DFT results

Within MS-PBEl, the (111) surface of Mg6Ga2N (space group Fm-3m) (9.9 Å film) is found to have a density of states within about 0.2 eV of the Fermi level of 0.480 states/eV per atom.

a EuFe2P2(101) slab (space group I4/mmm) (7.1 Å film) was studied in GGA-PBEsol, where its density of states within about 0.2 eV of the Fermi level equals 1.539 states/eV per atom, its spin polarisation near the Fermi level equals 30.97 % and its largest spin moment on one atom equals 6.665 μB.